compound; symmetry; method; formation energy per atom [eV/atom]
hexagonal Cs2Ni3BC13Te4; P-6, no. 174; r2SCAN meta-GGA; -0.2
BeSiAs2; Pca21; r²SCAN+rVV10; -0.3